First-principles data

formula & symmetry & system & functional & remark & ionization potential [eV] \\
\hline
La$_3$AsO$_3$ & No. 12 & (100) face, O termination above La, from the bulk band edges & HSE06 hybrid DFT & - & 2.86 \\
SnGe$_4$O$_9$ & No. 5 & (100) face, O termination above Ge (out of GeO), O (out of GeO) and O, from the bulk band edges & HSE06 hybrid DFT & - & 8.14 \\
Bi$_2$MnCrO$_6$ (bismuth manganese chromium oxide) & No. 1 & (110) face, O termination above O and O, from the bulk band edges & r²SCAN+U & - & 4.54 \\
NiHfF$_6$ (nickel hafnium fluoride) & No. 225 & (210) face, F (out of NiHfF$_4$) termination above half a layer of F, NiHfF$_3$ (out of NiHfF$_4$) and 2 F, from the bulk band edges & HSE06 hybrid DFT & - & 9.99 \\
CdAg$_2$SiTe$_2$Se$_2$ & No. 42 & (113) face, Te termination above Si, from the bulk band edges & r²SCAN+rVV10 & - & 5.02 \\
Tb3InS6 & Pnnm & (010) surface, ending in half a plane of In over S, from the bulk band edges & HSE06 hybrid DFT & 4f levels left out & 6.73 \\
ZnTlPO$_4$ & No. 4 & (100) face, Tl termination above O, from the bulk band edges & r2SCAN meta-GGA & - & 6.37 \\
MnTiSb2O8 & Cmmm & (010) surface, ending in 2 O over MnTiSb2O4, from the bulk band edges & r²SCAN+U & - & 6.35 \\